DFT results

interstitial hydrogen near the interface between amorphous HfO2 and the underlying amorphous InGaZnO4, 5.4 Å into the amorphous InGaZnO4 from interface 2, bonded to 1 O at charge +1, bonded to 1 O at charge -1 | HSE06 (remark: one site in one model; the H stays a proton, with its electrons on the stack's own atoms) | net magnetic moment (spin only) in charge state 0 1 μB | length of the shortest bond formed by the H atom, with O, charge state 0 0.978 Å | intrinsic atomic orbital charge, H atom, q = 0 0.33 e | maximum on-site spin moment from Hirshfeld partitioning, on In, charge state 0 0.37 μB
free-standing 2H-MoS2 monolayer with Ru at the S site | HSE06 (remark: such sites, shapes and spins missed their lab check) | M_tot (spin only, q = -1) 1 μB | shortest Ru–Mo interatomic distance at charge -1 2.57 Å | QB(Ru) at q = -1 -0.01 e